We ran r2SCAN on OsC3O3Cl2 [P31] and found that its mean atomic volume is 24 A^3/atom.
We ran HSEsol on Cd7Mg16Sb2Te23 [P1, triclinic] and found that its formation energy from the elements is -0.8 eV per atom.
When aluminum vanadium oxide (Al2V4O9) [P-3c1, trigonal] is calculated with r2SCAN, the mass per unit volume is 4.70 g/cm³, the ΔE vs. competing phases is 20 meV/atom and the atomization energy per atom is 6.27 eV per atom.
When NaTaTe2 [P31m] is calculated with r2SCAN+rVV10, the modulus of rigidity is 29 GPa and the elastic modulus is 73 GPa.
We ran r2SCAN on the (0001) surface of CaMgZnAs2 [P3m1] and found that its γ_surf is 0.7 J m-2.
When a (0001)-oriented surface of Re-Co compound Re3Co [P6_3/mmc, hexagonal] is calculated with RPBE, the DFT (RPBE) adsorption energy for N* is -1.17 eV.
When strontium tungsten sulfide (Sr4W3S7) [Fm-3m, cubic] is calculated with r2SCAN, the mass per unit volume is 5.56 g/cm³, the ΔE vs. competing phases is 212 meV/atom and the atomization energy per atom is 5.18 eV per atom.
When vanadium tungsten gallium boride (VW2Ga2B4) [Immm, orthorhombic] is calculated with r2SCAN, the bulk modulus is 251 GPa.
We ran r2SCAN on a (001)-oriented surface of Li-Mg-Ni-Al compound LiMgNi2Al3 [I4mm, tetragonal] (spin-paired calculation) and found that its γ_surf is 0.6 J m-2.
We ran PBEsol on Ti4Ta2PbC4Sb3 [P-3m1] and found that its mass per unit volume is 8.19 g/cm³, its ΔE vs. competing phases is 20 meV/atom and its D(EF) is 0.43 per eV per atom.
We ran r2SCAN on the Cr-Fe compound Cr3Fe [P4/mmm, tetragonal] (remark: the magnetic order is undecided) and found that its site magnetic moment (max.) is 2.45 Bohr magnetons, its saturation magnetization is 0.47 T, its spin polarization ratio at the Fermi energy (absolute value) is 61 % and its energy change from FM to the most stable non-FM ordering is -147 meV per magnetic atom.
When Rb12BaY13SbS25 [R3] is calculated with r2SCAN, the net magnetization is 0.0 μ_B/atom.
We ran r2SCAN on nickel palladium silicide (NiPd2Si3) [P2_1/c, monoclinic] and found that its modulus of rigidity is 67 GPa and its elastic modulus is 178 GPa.
When cobalt gallium arsenide (Co5Ga2As2) [R-3m, rhombohedral] is calculated with r2SCAN, the net magnetization is 0.8 μ_B/atom.
When zircon lutetium vanadate (ion: H, by: interstitial, directions: 1) is calculated with a search for hops corrected in HSE06 (with a learned potential, which alone relaxed some or all structures), the HSE06 migration barrier of interstitial H along the lowest-energy path is 0.37 eV.
When a (210)-oriented surface of niobium(IV) oxide (NbO2) [P2_1/c, monoclinic] is calculated with r2SCAN, the γ_surf is 1.2 J m-2.